Computed values

Q: What does PBEsol give for Ba2CN2Br2 in C2/m?
A: The elastic Debye temperature is 180.4 K.